Compound, Symmetry, System, Theory, Remark, Result
GaAl3P4, P-43m, "Ta_Ga, ordered phase of the alloy", r2SCAN with HSE06 band edges, -, highest stable charge state 2 e; lowest stable net charge 0.00 e
Bi3SbTe6, R-3m, "Au_i, ordered phase of the alloy", r2SCAN+rVV10 with HSE06 band edges, a lower state may be missing; a charge may not be stable; a further charge may be stable; this method missed its lab check, highest stable charge state 1 e; lowest stable net charge -1 e
α-As2Te3, C2/m, Co_i, DFT-HSE06, a lower state may be missing; this method missed its lab check, highest stable charge state 2 e; lowest stable net charge -1 e
Al4Sb3As, P-43m, "Ru_i, ordered phase of the alloy", DD-RSH-CAM, a lower state may be missing; a charge may not be stable; this method missed its lab check, highest stable charge state 2 e